Formula, Symmetry, System, Functional, Remark, Result
wurtzite AlN, -, "N-on-Al antisite (N_Al), charge -2, spin 1, about Cs symmetry, nucleus: N with 1 N at 1.33 Å, part of the defect and with the most spin", hybrid DFT (HSE06), -, p-orbital spin population in the atom's PAW sphere 0.945 electrons
NH3* on Ru/Si-terminated RuSi(110) (CsCl-type), -, simulation cell of 0.97 nm² in the surface plane, harmonic free energies on optB88-vdW//rev-vdW-DF2, "not checked against measurements; rough, and ignores reactions", equilibrium adlayer density at 200 °C in 10 Pa NH3 0.0 per nm²; equilibrium adlayer density at 300 °C in 10 Pa NH3 0.0 per nm²; equilibrium adlayer density at 400 °C in 10 Pa NH3 0.0 per nm²
SiCl3OC(CH3)(CHC(CH3)(O)) adsorbed on Co/Si-terminated CoSi2(110), -, -, optB88-vdW//rev-vdW-DF2, "the same calculation in rev-vdW-DF2 missed its lab check on binding energies; a lower, chelated state may have been missed", Gibbs adsorption energy within the harmonic approximation at 200 °C and 10 Pa -0.37 eV; Gibbs adsorption energy within the harmonic approximation at 300 °C and 10 Pa -0.04 eV; Gibbs adsorption energy within the harmonic approximation at 400 °C and 10 Pa 0.28 eV
SiF2 adsorbed on Ni/Si-terminated NiSi(010) (axes b < a < c), -, -, detailed balance with unit sticking on optB88-vdW//rev-vdW-DF2, "the same calculation in rev-vdW-DF2 missed its lab check on binding energies; some starts fell apart, so it may be short-lived", log10(k_d/s⁻¹) for desorption at 200 °C -5.0; log10(k_d/s⁻¹) for desorption at 300 °C -1.2; log10(k_d/s⁻¹) for desorption at 400 °C 1.4
wurtzite CdS, -, Ni interstitial defect (Ni_i), hybrid DFT (HSE06), a lower state may be missing; this method missed its lab check on levels, zero-phonon transition energy for electron capture by the q = +2 defect 1.79 eV; Franck–Condon shift for electron capture at charge +2 0.51 eV; average phonon energy for electron capture in charge state +2 24 meV; Huang–Rhys factor (lower bound) for electron capture in the +2 charge state 21.2; configuration-coordinate crossing-point barrier for electron capture by the +2 charge state 0.81 eV; PL band maximum ħω_max for radiative capture of a CBM electron in charge state +2 1.29 eV
"reaction [NbOF2(OH)(H2O)2] (distorted octahedral, S = 0) → [NbOF2(OH)(H2O)] (trigonal bipyramidal, S = 0) in water", -, water gained or lost referenced to the liquid, LC-ωPBE-D3(BJ)/SMD//B3LYP-D4 with no outer waters, not checked against measurements, standard-state Gibbs free energy change (25 °C) 12.4 kJ/mol
second intermediate in the aqueous cleavage of the Sn-O bond of Sn(OH)3-OSn(OH)3 (a cluster model of SnO2) by NH2OH (by its O), -, "3 further explicit waters, etchant at 1 mol/L, a path on which the metal first binds the new group; at this point: with the bond whole and a new group other than water on the metal", ωB97M-V/SMD//B3LYP-D4, -, Wiberg bond index of the Sn–O bond to the leaving group 0.39; IAO-derived charge of the tin center 1.94 e; leaving O atom charge (IAO) -0.85 e
atomic H on the bare (001) surface of monoclinic WO3, -, coverage of 0.92 nm⁻², r2SCAN+rVV10, "the gap nearly closes, so it's sensitive to the cell and method", adsorbate net charge from Bader analysis 0.63 e; adsorption-induced vacuum level shift -0.02 eV; unsigned net spin moment of the adsorbate by Hirshfeld population analysis 0.00 μ_B
cluster of 6 Bi atoms on the 2×1-reconstructed Si(100) surface with one H adsorbed on each dimer atom, -, "most stable cluster geometry obtained, surface reaction not included", rev-vdW-DF2, the same calculation in r2SCAN+rVV10 missed its lab check, "average binding energy per atom of the supported cluster, free-atom reference (positive = bound) 2.36 eV; fragmentation energy into adsorbed clusters of 4 and 2 atoms 1.46 eV"
a-InGaO (In:Ga = 1:1), -, "Ga atom (neighbours O at 1.83, 1.87, 1.88, 1.98 and 2.22 Å; nearest metal Ga at 3.09 Å), defect-free quenched configuration #2", DFT (r2SCAN), not checked against measurements; a learned potential made the glass, initial-state ΔBE(Ga 1s) vs. the Ga mean in the defect-free film -0.12 eV
"(0001) face of low quartz (α-SiO2), terminated by geminal silanols at 9.7 per nm²", -, "C atom (in C8H26N4Sn; bonded to 3 H and N; one of 8 alike) of reacted Sn(NMe2)4 (turned into C8H26N4Sn (with H2 from the slab, on O)), surface coverage 0.70 nm⁻²", PBEsol ΔSCF on r2SCAN+rVV10 geometries, "its lab check passed, but had no case like this; other products may be lower", "C 1s binding energy (referenced to the vacuum level of the adsorbate-free surface, calibrated to one measured line) 291.52 eV"
HfF4 (100) surface, -, "reaction Hf* + 4 F* + 2 HNMe2(g) → Hf vacancy + HfF2(NMe2)2(g) + 2 HF(g) at a top Hf atom (originally bonded to 6 F), lateral cell area of 1.52 nm²", rev-vdW-DF2//r2SCAN+rVV10, r2SCAN+rVV10 missed its lab check on which materials etch, overall reaction energy per atom removed 4.85 eV
wurtzite GaN alloyed with Sc at 8.33% of the cation sites, -, "(0001) film, ε_xx = ε_yy = -2%, single SQS cell (Ga44Sc4N48)", r2SCAN+rVV10, -, density 6.044 g/cm^3; effective polar phonon frequency (⊥ c) 577 cm^-1; effective polar phonon frequency along the c axis 545 cm^-1
scission of surface-bound CCHCHCHCCHCHC into surface-bound CHCHCHC and CCHCHC on Rh(111) predosed with I to 3.0 atoms/nm², -, simulation cell of 1.01 nm² in the surface plane, harmonic transition-state theory on rev-vdW-DF2, this method missed its lab check on clean surfaces' barriers, "log10 k_fwd (s⁻¹) at 200 °C 1.9; log10 k_fwd (s⁻¹) at 300 °C 3.9; log10 k_fwd (s⁻¹) at 400 °C 5.4; log10 k_b (s⁻¹ per site, unit coverages) at 300 °C 1.1"
bare molybdenum(110), -, "reaction [C4H7O]* + Ru(tmm)(CO)3 → [C4H7O]Ru(tmm)(CO)2* + CO (Ru(tmm)(CO)3 = tricarbonyl(trimethylenemethane)ruthenium) at a full inhibitor layer of butanal (bound by butanal → C4H7O* + ½ H2; 5.9 per nm²), lateral cell area: 1.54 nm²", optB88-vdW//r2SCAN+rVV10, "not checked against measurements; a structure isn't fully relaxed; from a constrained structure, not a true saddle", E_TS relative to the separated reactants 4.45 eV; energy barrier with respect to the adsorbed state 5.03 eV
(-111)-oriented monoclinic HfO2 after surface hydroxylation (2.3 × 10¹⁴ terminal and 2.3 × 10¹⁴ bridging OH groups/cm²), -, "surface Hf atom (bonded to 6 O, and to O of the adsorbate; 1.5 Å below the adsorbate-free surface's top heavy atom) beside the adsorbed product of the step O-H* + Hf(MeCp)2Me(OMe) → O-Hf(MeCp)2(OMe)* + CH4, surface coverage 0.76 nm⁻²", r2SCAN on r2SCAN+rVV10 geometries, the product may have lower forms, "initial-state Bader charge of Hf (no core hole) 2.69 e; Bader atomic charge q(Hf) in the core-hole final state, hole charge counted 2.83 e"
"freestanding Hf0.5Zr0.5O2 membrane with (111) faces and 5 cation layers, derived from the polar oIII polymorph (Pca2_1)", -, "polarization along c, alternating Hf and Zr planes, 4 O replaced by NH per 45 Å² cell on each surface", r2SCAN+rVV10, not checked against measurements; includes the effect of the field from its faces' net charge, excess stress per surface in the direction of the 7.14 Å cell edge (positive values tensile) 1.38 N/m; half the slab's total excess 2D stress perpendicular to the 7.14 Å lattice vector (tensile positive) 2.23 N/m; magnitude of the excess shear stress per face along the 7.14 Å cell edge 0.12 N/m
the aqueous cleavage of the Si-H bond of Si(OSiH3)3-H (a cluster model of silicon's native oxide) by HF2⁻, -, "3 further explicit waters, etchant at 1 mol/L, associative path", r2SCAN-D4/SMD//B3LYP-D4, this method missed its lab check, "Gibbs free energy of the reactant complex relative to the separated reactants at 25 °C 34.5 kJ/mol; Gibbs energy of the first transition state relative to the separated reactants (Si-F forms and Si-O forms, 25 °C) 79.5 kJ/mol; relative Gibbs energy of intermediate 1 (adduct, 25 °C, separated reactants = 0) 64.4 kJ/mol; G(INT2, adduct) − G(separated reactants) at 25 °C 31.1 kJ/mol; Gibbs energy of the third transition state relative to the separated reactants (Si-H breaks and H transfer, 25 °C) 62.1 kJ/mol; Gibbs free energy change from the separated reactants to the product complex at 25 °C -87.1 kJ/mol"
OH-terminated amorphous TiO2 (4.1 OH nm⁻²), -, "reaction O-H* + Si(nPr)(OMe)3 → O-Si(nPr)(OMe)2* + MeOH (Si(nPr)(OMe)3 = trimethoxy(propyl)silane), lateral cell area: 1.46 nm²", r2SCAN+rVV10, this method missed its lab check on barriers; one patch of a glass that a learned potential made; the saddle covers only part of the step; the saddle may be that of another motion, energy barrier with respect to the adsorbed state 0.61 eV; E_TS relative to the separated reactants -0.78 eV
monoclinic ZrO2, -, "vacant O lattice site, four-coordinate oxygen site, q = +2, without phonon-carrier scattering, orientational average", r2SCAN + T-matrix and Boltzmann transport, this method missed its lab check on dopants that give free carriers; the defect's scattering is probably a little low; the host's anharmonic force constants fit less well than usual; a lower structure may have been missed; this charge state may not be the stable one, defect density required to reduce the lattice thermal conductivity by 10% at 300 K 5.2e+19 per cm³; defect density required to reduce the lattice thermal conductivity by 50% at 300 K 8.8e+20 per cm³
"Pca2₁ Hf0.5Zr0.5O2 with 3.12% Sr on cation sites, compensated by vacancies on 1.56% of O sites", -, "stress-free, one Zr16Hf15SrO63 SQS, homogeneous ferroelectric reversal along the tetragonal-mediated path", DFT (LDA), the same calculation in r2SCAN+rVV10 missed its lab check; real films switch at far lower fields, "intrinsic switching field from the maximum slope of the energy path, forward 9.6 MV/cm; intrinsic coercive field from max. dE/dP along the path, backward switching 7.5 MV/cm"
clean MgO(100), -, "F atom (bonded to 2 Mg of the surface) of reacted F2 (split into 2 × F (on Mg)), surface coverage 0.71 nm⁻²", r2SCAN ΔSCF on r2SCAN+rVV10 geometries, not checked against measurements; other products may be lower, "F 1s XPS chemical shift referenced to the F-bonded F atom of gas-phase F2 -8.84 eV; F 1s XPS shift, initial-state part (ref. F bonded to F in F2 gas) -6.85 eV; final-state contribution ΔE_final to the F 1s BE shift from F bonded to a neighboring F in gaseous F2 -1.99 eV"
wurtzite GaN, P63mc, "Ir-for-Ga substitution (Ir_Ga), total spin moment of 1 μB in the +1 charge state and 2 μB in the 0 charge state", r2SCAN + one-dimensional multiphonon theory with HSE06 coupling, "other routes probably dominate; such values missed their lab check badly, and real capture can be far faster", "σ_n (direct multiphonon, 300 K, q = +1) 5.8e-14 cm²"
reaction ClO2(g) → ClO(g) + O(g), -, -, B2GP-PLYP-D3(BJ)//ωB97X-D3(BJ), not checked against measurements, energy required to break the bond at T = 0 K 2.48 eV